Simulation summary

[r2SCAN] Ni2ZnAl (P4/mmm, #123): G = 52.2 GPa, elastic modulus (E) = 142 GPa, Poisson's ratio ν = 0.36, ρ_calc = 7.47 g/cm3, bulk modulus = 173 GPa, universal elastic anisotropy index = 13
[r2SCAN+rVV10] C12H8BrFO (Cc, #9): G = 3.2 GPa, elastic modulus (E) = 8.8 GPa, Poisson's ratio ν = 0.38, ρ_calc = 1.80 g/cm3, bulk modulus = 11.6 GPa, universal elastic anisotropy index = 2.0
[r2SCAN+rVV10] Y6Bi2SbSe3 (C2/m): G = 43.4 GPa, elastic modulus (E) = 108 GPa, Poisson's ratio ν = 0.25, ρ_calc = 6.71 g/cm3, bulk modulus = 72.1 GPa, universal elastic anisotropy index = 1.3
[r2SCAN] Cr2MnZnN (Amm2, #38): G = 86.2 GPa, elastic modulus (E) = 210 GPa, Poisson's ratio ν = 0.22, ρ_calc = 6.31 g/cm3, bulk modulus = 125 GPa, universal elastic anisotropy index = 0.10
[r2SCAN] ZrFeNiAl (F-43m): G = 74.8 GPa, elastic modulus (E) = 191 GPa, Poisson's ratio ν = 0.28, ρ_calc = 6.79 g/cm3, bulk modulus = 143 GPa, universal elastic anisotropy index = 0.02
[r2SCAN] SrPd4Ga8 (I4/mmm, #139): G = 46.1 GPa, elastic modulus (E) = 120 GPa, Poisson's ratio ν = 0.30, ρ_calc = 8.19 g/cm3, bulk modulus = 102 GPa, universal elastic anisotropy index = 0.12
[r2SCAN] YPtGa (Pnma): G = 33.8 GPa, elastic modulus (E) = 92.8 GPa, Poisson's ratio ν = 0.37, ρ_calc = 10.1 g/cm3, bulk modulus = 120 GPa, universal elastic anisotropy index = 1.2
[r2SCAN] Nb3Mo4 (R-3, #148): G = 88.6 GPa, elastic modulus (E) = 236 GPa, Poisson's ratio ν = 0.33, ρ_calc = 9.51 g/cm3, bulk modulus = 231 GPa, universal elastic anisotropy index = 0.61
[r2SCAN] Ba3Au4Ga4 (Immm, #71): G = 16.9 GPa, elastic modulus (E) = 45.9 GPa, Poisson's ratio ν = 0.36, ρ_calc = 8.64 g/cm3, bulk modulus = 54.5 GPa, universal elastic anisotropy index = 0.26
[r2SCAN+rVV10] Cu(C3H4O3N)2·2H2O (P-1, #2): G = 9.2 GPa, elastic modulus (E) = 24.0 GPa, Poisson's ratio ν = 0.30, ρ_calc = 2.03 g/cm3, bulk modulus = 16.9 GPa, universal elastic anisotropy index = 3.0
[r2SCAN] VAgAu2 (P4/mmm, #123): G = 43.2 GPa, elastic modulus (E) = 117 GPa, Poisson's ratio ν = 0.35, ρ_calc = 13.7 g/cm3, bulk modulus = 130 GPa, universal elastic anisotropy index = 0.49
[r2SCAN] Sr6RhRu2O12 (C2/m, #12): G = 75.0 GPa, elastic modulus (E) = 191 GPa, Poisson's ratio ν = 0.27, ρ_calc = 5.90 g/cm3, bulk modulus = 140 GPa, universal elastic anisotropy index = 0.34
[r2SCAN] Nb2Ni3Si (P63/mmc, #194): G = 119 GPa, elastic modulus (E) = 304 GPa, Poisson's ratio ν = 0.27, ρ_calc = 8.35 g/cm3, bulk modulus = 223 GPa, universal elastic anisotropy index = 0.01
[r2SCAN] Fe2Co2NiIrGa2 (P-4m2, #115): G = 87.3 GPa, elastic modulus (E) = 228 GPa, Poisson's ratio ν = 0.31, ρ_calc = 10.5 g/cm3, bulk modulus = 197 GPa, universal elastic anisotropy index = 1.8
[r2SCAN] Mg2Au2Ga (P4/mbm): G = 25.4 GPa, elastic modulus (E) = 69.1 GPa, Poisson's ratio ν = 0.36, ρ_calc = 9.19 g/cm3, bulk modulus = 79.4 GPa, universal elastic anisotropy index = 2.1
[r2SCAN+U] BaCrF4 (C2/m, #12): G = 18.3 GPa, elastic modulus (E) = 47.5 GPa, Poisson's ratio ν = 0.30, ρ_calc = 4.18 g/cm3, bulk modulus = 36.3 GPa, universal elastic anisotropy index = 1.7
[r2SCAN] CrNi2Ir (P4/mmm, #123): G = 126 GPa, elastic modulus (E) = 318 GPa, Poisson's ratio ν = 0.26, ρ_calc = 12.5 g/cm3, bulk modulus = 224 GPa, universal elastic anisotropy index = 0.57
[r2SCAN+rVV10] PtAuBi2 (P-3m1, #164): G = 21.8 GPa, elastic modulus (E) = 60.9 GPa, Poisson's ratio ν = 0.40, ρ_calc = 14 g/cm3, bulk modulus = 99.5 GPa, universal elastic anisotropy index = 0.80
[r2SCAN] ZrAs2O7 (zirconium pyroarsenate) (P21/c, #14): G = 25.6 GPa, elastic modulus (E) = 50.5 GPa, Poisson's ratio ν = -0.01, ρ_calc = 3.67 g/cm3, bulk modulus = 15.2 GPa, universal elastic anisotropy index = 2.2
[r2SCAN] Hf3Pd2CuAl3 (P-62m, #189): G = 53.2 GPa, elastic modulus (E) = 143 GPa, Poisson's ratio ν = 0.34, ρ_calc = 9.74 g/cm3, bulk modulus = 147 GPa, universal elastic anisotropy index = 6.5
[r2SCAN+rVV10] C3H5NO2SZn (P212121): G = 16.2 GPa, elastic modulus (E) = 39.8 GPa, Poisson's ratio ν = 0.23, ρ_calc = 2.53 g/cm3, bulk modulus = 23.9 GPa, universal elastic anisotropy index = 0.39
[r2SCAN+U] FeNb3(PO4)6 (R3, #146): G = 41.7 GPa, elastic modulus (E) = 104 GPa, Poisson's ratio ν = 0.24, ρ_calc = 3.13 g/cm3, bulk modulus = 63.4 GPa, universal elastic anisotropy index = 1.5
[r2SCAN] Pt5Cu (Cmmm, #65): G = 79.2 GPa, elastic modulus (E) = 215 GPa, Poisson's ratio ν = 0.36, ρ_calc = 19.5 g/cm3, bulk modulus = 254 GPa, universal elastic anisotropy index = 0.37
[r2SCAN] Ca6Ag3Sn5 (Cm, #8): G = 24.4 GPa, elastic modulus (E) = 62.3 GPa, Poisson's ratio ν = 0.28, ρ_calc = 4.98 g/cm3, bulk modulus = 46.3 GPa, universal elastic anisotropy index = 0.34